Computed values

Pd_Ni in LaNiN (space group P4_2/mmc) (x_Pd = 25%) was studied in N12-SX, where its density of states within about 0.4 eV of the Fermi level equals 0.148 states/eV per atom.